Simulation summary

crystal & system & functional & remark & result \\
\hline
Mo(110) with a single adatom & reaction Mo(hfac)* → Mo(hfac)(g) at the added Mo atom (originally bonded to 4 Mo), surface area of 1.75 nm² per cell & RPBE//r2SCAN+rVV10 & not checked against measurements; a state may be metastable & E$_{des}$ of the etch product 4.24 eV \\
low-density a-InGaZnO$_{4}$ (ρ = 4.75 g/cm³) & O atom (bonded to 1 In, 1 Ga and 1 Zn; 2.58 Å from the defect) at an O vacancy holding one H (charge +1; as H on metal; the missing O was bonded to 2 In and 1 Ga; nearest metals Ga at 1.8 Å, In at 2.3 Å, In at 2.4 Å, Ga at 3.3 Å and Zn at 3.4 Å) & r²SCAN & not checked against measurements; a learned potential made the glass; without the cell's charged background, about 0.2 eV higher per unit of positive charge; with the core hole its sign may differ & initial-state contribution to the O 1s binding energy shift from the average over O atoms in the defect-free film 0.46 eV; initial-state O 1s core-level binding energy shift relative to the same atom in the defect-free structure 0.48 eV \\
amorphous Si3N4 with 4.3 NH2 and 4.3 NH per nm² & reaction [C2H3O2]* + HfCp(OMe)3 → OMe* + [C2H3O2]Hf(C5H5)(OMe)2 (HfCp(OMe)3 = (cyclopentadienyl)trimethoxohafnium) at a full inhibitor layer of acetic acid (bound by AcOH + NH2* → C2H3O2* + NH3; 4.3 per nm²), 1.16 nm² cell, gas at 10 Pa & transition-state theory on r2SCAN+rVV10 & not checked against measurements; a higher saddle may lie on the way; from a constrained structure, not a true saddle; its edge-sharing tetrahedra may be unusually reactive; one patch of a glass that a learned potential made; the by-product is still bonded; the slab has a lower form; with estimated vibrations & log10 of the net rate per site in s⁻¹ at 150 °C, for this reaction in the absence of competing ones -14.3; log10 of the net rate per site in s⁻¹ at 250 °C, for this reaction in the absence of competing ones -12.9; log10 of the net rate per site in s⁻¹ at 350 °C, for this reaction in the absence of competing ones -12.0 \\
vacancy-compensated Ga-doped Pca2₁ ZrO$_{2}$, Ga on 6.25% of cation sites and vacancies on 1.56% of O sites & (001) thin film under +3% biaxial strain, one quasirandom Zr$_{30}$Ga$_{2}$O$_{63}$ supercell & r2SCAN+rVV10 & not checked against measurements; the polar phase is strongly distorted & average low-frequency dielectric constant at constant strain 31.2; static relative permittivity ε$_{r}$ along the film normal at constant strain 35.8; orientationally averaged ε$_{∞}$ 4.95; ε$_{11}$^S (static, a = long axis) 21.7; constant-strain static dielectric constant, b-axis component 36.2; static dielectric constant along the polar c axis at fixed strain 35.8 \\
amorphous In-Zn oxide (In:Zn = 1:3) & O atom (bonded to 4 Zn at 1.94 to 2.08 Å), defect-free, quenched sample 1 & r2SCAN with semicore states & such values missed their lab check; a learned potential made the glass; the sign means little, as η is near 1 & ¹⁷O quadrupole coupling constant (C_Q) 1.37 MHz \\
Cl⁻-mediated splitting of Al(OH)$_{2}$(H$_{2}$O)-OAl(OH)$_{2}$(H$_{2}$O) (Al$_{2}$O$_{3}$ model cluster) at its Al–O bond under aqueous conditions & 3 extra explicit H2O, [etchant] = 1 M, incoming ligand coordinates to the metal first & ωB97M-V/SMD//B3LYP-D4 & this method missed its lab check; the metal has fewer neighbors than in many solids, so may react far more easily than its film; the metal may hold too few waters; ωB97M-V's barriers on metals are below measured ones; forms with a further bridge, which can be much lower, were left out & electronic part (gas phase) of the Gibbs activation barrier at 25 °C 41.6 kJ/mol; ΔΔG‡_solv (continuum model, 25 °C) -1.0 kJ/mol; zero-point energy contribution to the Gibbs free energy of activation at 25 °C -0.8 kJ/mol; thermal enthalpy term ΔH‡_therm of the Gibbs energy of activation at 25 °C -1.7 kJ/mol; entropy correction (-TΔS) to the Gibbs activation energy at 25 °C 3.8 kJ/mol \\
In-Ga-Zn oxide (amorphous, 2:2:1 metal atomic ratio) & Ga atom (bonded to 5 O at 1.84 to 2.08 Å), no defects, quench #4 & LAK on r2SCAN geometries & such values missed their lab check; a learned potential made the glass & gallium-71 quadrupolar coupling C_Q -13.0 MHz \\
hexafluorobutadiene adsorbed on dried amorphous SiO2, with strained, exposed Si and 1.4 free OH per nm² & coverage 0.69 per nm², intact & ωB97M-V//r2SCAN+rVV10 & the same calculation in r2SCAN+rVV10 missed its lab check; one small patch, and a learned potential made the glass; the surface is metastable, as it has a lower form; at best metastable, as a reacted form is lower in r2SCAN+rVV10 & adsorbate binding energy E$_{b}$ (more negative = stronger binding) -0.66 eV \\